{"formula": "PdMg₅", "sg": "P4/mmm", "case": "neutral Mg vacancy (V_Mg) (site 2 of 3), 24-atom host supercell, Pd-rich regime", "xc": "vdW-DF-cx", "remark": "doubtful: it includes the strain energy of another functional's geometry", "energy of formation [eV]": 1.44}
{"formula": "CsCl-type InRh", "sg": "Pm3̄m", "case": "Si replacing In (Si_In), doped with 6.25% silicon", "xc": "HISS", "average DOS within approximately ±0.4 eV of the Fermi level [states/eV per atom]": 0.414}
{"formula": "Ni₃IrSc₂", "sg": "R3̄m", "case": "La replacing Sc (La_Sc), 1 in every 8 substituted", "xc": "SevenNet-0 (machine-learned potential)", "substitution energy [eV]": 0.81}
{"formula": "VTa₂C₂", "sg": "R3̄m", "case": "(112̄0) face, thickness t = 4.6 Å", "xc": "PBEsol", "specific surface energy [J/m²]": 3.64}
{"formula": "TaSc₄S₂", "sg": "Cmcm", "xc": "r²SCAN", "bulk elastic modulus [GPa]": 89}
{"formula": "AlCu₂LaMg", "sg": "I4̄m2", "case": "Sr replacing La (Sr_La), 1 in every 5 substituted", "xc": "r2SCAN+rVV10", "average DOS within approximately ±0.4 eV of the Fermi level [states/eV per atom]": 0.671}
{"formula": "ordered In₀.₂Al₀.₈As₀.₆Sb₀.₄", "sg": "C2", "xc": "r²SCAN", "volume per atom [Å³/atom]": 26.3}
{"formula": "ordered CdS₀.₂Te₀.₈", "sg": "Cm", "xc": "r²SCAN", "volume per atom [Å³/atom]": 33.0}
{"formula": "ordered MgS₀.₂₅Te₀.₇₅", "sg": "Pmm2", "case": "As replacing S (As_S), 1 in every 4 substituted", "xc": "r²SCAN", "substitution energy [eV]": 2.95}
{"formula": "WTa₃", "case": "(110) film, thickness ≈ 9 Å, Re substituted for the outermost W", "xc": "TASK", "work function φ [eV]": 4.45}
{"formula": "α-tin monosulfide", "case": "As replacing Sn (As_Sn), 1 in every 16 substituted", "xc": "HSE06", "calculated largest energy gap near the Fermi level [eV]": 0.689, "calculated energy separation between the highest filled and lowest empty states [eV]": 0.000, "observed": "undoped SnS (orthorhombic, Pnma): band gap 1.08 eV"}
{"formula": "Y4Cu3AgSe8", "sg": "P3m1", "xc": "r²SCAN", "volume per atom [Å³/atom]": 23.9}